Simulation summary

Calculations on ordered Mg0.2Cd0.8Se (#160) (biaxially strained by -1.2% in the (0001) plane) with DFT (LDA) yield a V/N of 26.9 Å³/atom.

With TASK, we obtain for Sc2In2GaN5 (#166) (remark: doubtful) a reciprocal of the direction-averaged inverse hole effective mass of 0.672 mₑ.

Calculations on Ga3PAsSb (#8) with PET-OMat-S (machine-learned potential) yield a formation enthalpy of -0.27 eV/atom.

Calculations on RbNaLi2Te2 (#99) with PET-OMat-S (machine-learned potential) yield a lowest q = 0 optical phonon frequency ν_opt (minus sign if imaginary) of 56.07 cm^-1, a lattice thermal conductivity (κ_xx + κ_yy + κ_zz)/3 at 300 K of 1.032 W/m-K, an in-plane (⊥ c) lattice thermal conductivity at 300 K of 1.254 W/m-K, a lattice thermal conductivity in the c direction at 300 K of 0.589 W/m-K and an isotopically pure lattice thermal conductivity κ_pure at 300 K, averaged over x, y and z of 1.040 W/m-K.

With hybrid DFT (HSE06), we obtain for BaB2PbO6 (#148) ((10-10) biaxial strain, ε_∥ = +3%, ε_⊥ = 0) a calculated bandgap energy of 3.12 eV.

Calculations on Ti4S3O3 (#5) with MS-PBEl (remark: doubtful: the cells may be in different spin or electronic states, so their differences needn't come from the stated change) yield a DOS within ~0.4 eV of E_F of 0.520 states/eV per atom.

With B3LYP, we obtain for Hg2Be2SSe3 (#156) a calculated minimum vertical band gap of 1.273 eV.

With DFT (r2SCAN), we obtain for Li2AcBSe4 (I-42m) a static relative permittivity of 11.3.

Calculations on V2RhSi2 (#127) with WC (remark: doubtful: it includes the strain energy of another functional's geometry) yield a formation enthalpy of -0.58 eV/atom.

With optB86b-vdW, we obtain for Cu2HgPbS4 (I-42m) (+2% biaxial strain in the (001) plane) a DOS within ~0.2 eV of E_F of 0.331 states/eV per atom, a strain energy per atom of 2.544 meV/atom and an average in-plane stress (tensile positive) of 0.947 GPa.

With DFT-PBEsol, we obtain for In4HgSeTe2 (#10) (pressurized to 2 GPa) (remark: without LO-TO splitting) a top zone-centre optical mode of 137 cm^-1.

Calculations on Ru3Zn (I4/mmm) with HISS+SOC yield a DOS within ~0.2 eV of E_F of 0.767 states/eV per atom and a ⟨v_F⟩ of 5.425 10⁵ m/s.